When NbMo₂ [I4/mmm] is calculated with PET-MAD-S 1.6 (machine-learned potential) (remark: without LO-TO splitting), the top zone-centre optical mode is 248 cm⁻¹.

When InBP₂ [P4̄m2] is calculated with PET-OMAD-S (machine-learned potential) (remark: without LO-TO splitting), the top zone-centre optical mode is 629 cm⁻¹.

When KYSe₂ [R3̄m] is calculated with PET-OMAD-S (machine-learned potential) (remark: without LO-TO splitting), the top zone-centre optical mode is 211 cm⁻¹.

When TiTaNb₂ [Fm3̄m] is calculated with PET-MAD-S 1.6 (machine-learned potential) (remark: without LO-TO splitting), the top zone-centre optical mode is 212 cm⁻¹.

When Lu₃PbC [Pm3̄m] (using the Sc₃PbC cell parameters) is calculated with LDA (remark: without LO-TO splitting), the top zone-centre optical mode is 572 cm⁻¹.

We ran PBEsol on CaMg₂Bi₂ [P3̄m1] (remark: without LO-TO splitting) and found that its top zone-centre optical mode is 234 cm⁻¹.

We ran PET-OMat-S (machine-learned potential) on NaN₃ [R3̄m] (remark: without LO-TO splitting) and found that its top zone-centre optical mode is 2236 cm⁻¹.

When Heusler ScPt₂In is calculated with PBEsol (remark: without LO-TO splitting), the top zone-centre optical mode is 221 cm⁻¹.

When WMoCGe [P3m1] is calculated with PBEsol (remark: without LO-TO splitting), the top zone-centre optical mode is 596 cm⁻¹.

When antifluorite Na₂Se [Fm3̄m] is calculated with PBEsol (remark: without LO-TO splitting), the top zone-centre optical mode is 179 cm⁻¹.

When Ti₂VCN₂ [I4mm] is calculated with PET-OMAD-S (machine-learned potential) (remark: without LO-TO splitting), the top zone-centre optical mode is 680 cm⁻¹.

We ran PET-OMAD-S (machine-learned potential) on ilmenite NaSbO3 [R-3] (remark: without LO-TO splitting) and found that its top zone-centre optical mode is 624 cm⁻¹.

When NbSiC2 [P3m1] is calculated with r2SCAN (remark: without LO-TO splitting), the top zone-centre optical mode is 723 cm⁻¹.

We ran PBEsol on AgCuSn2 [P-3m1] (remark: without LO-TO splitting) and found that its top zone-centre optical mode is 204 cm⁻¹.

We ran PET-OMAD-S (machine-learned potential) on niccolite (NiAs) (remark: without LO-TO splitting) and found that its top zone-centre optical mode is 295 cm⁻¹.

We ran PET-OMat-S (machine-learned potential) on TaTiC [R3m] (remark: without LO-TO splitting) and found that its top zone-centre optical mode is 658 cm⁻¹.